DFT results

* Ti5Zr (Amm2): DFT (PBEsol) calculated band gap 0.0 eV
* monoclinic PbCd3S4 (No. 9): r2SCAN meta-GGA electron effective mass 0.41 m₀